DFT results

Q: What does DFT-r2SCAN give for the (110) face of PtY$_{5}$Te$_{4}$ (#139) (6.0 Å film)?
A: The mean distance to the nearest neighbour is 2.943 Å, the distance between the film's outermost nuclei is 3.775 Å and the shortest distance between two atoms is 2.628 Å.

Q: What does DFT-HSE06 give for a two-dimensional crystal of SnGeSTe (#6) (1 layer)?
A: The electron effective mass is 0.20 electron masses.